When TiTaNbRu3 (Amm2) (-3.6% biaxial strain in the (010) plane) is calculated with PBEsol, the density of states N(E) averaged over approximately E_F ± 0.2 eV is 0.818 states/eV per atom, the elastic strain energy is 49.42 meV atom⁻¹ and the avg. in-plane stress (+ = tension) is -14.96 GPa.